First-principles data

1. Ir thermal ALD (CpIr(C2H4)2/purge/HCOOH/purge) on Ir(211), doses: 10 Pa for 2 s then 100 Pa for 10 s, with 5 s purges: a mean-field microkinetic model on r²SCAN+rVV10//rev-vdW-DF2 (worse than guessing on published processes) (remark: this model missed its lab check; every site acts as a step edge in the model; the precursor already loosens a ligand as it lands; the model has no sink for the precursor's carbon, so any that stays limits growth; no growth of Ir, with solid C favoured; that may be false, as this functional puts deposition too far uphill; not yet steady) net Ir GPC at 100 °C 0.0062 atoms/nm²